| Formula | Case | Method | Remark | Work function with the adsorbate present [eV] |
|---|---|---|---|---|
| Ru(0001), with a quarter layer of O in hcp hollows (2×2) | reacted MeSO3H (split into CH3O3S (on Ru) and H (on O)), coverage 0.99 per nm² | r2SCAN on r2SCAN+rVV10 geometries | other products may be lower | 3.98 |
| Mo(110) with one threefold-site O atom per two top-layer Mo atoms (2×1 periodicity) | reacted Cl2 (split into 2 × Cl (on Mo)), coverage 0.89 per nm² | r2SCAN on r2SCAN+rVV10 geometries | other products may be lower | 5.21 |
| clean Ir(111) surface | intact adsorbed Ta(NMe2)5, coverage 0.98 per nm² | r2SCAN on r2SCAN+rVV10 geometries | partly dissociated, with a bond stretched by over 18% | 3.49 |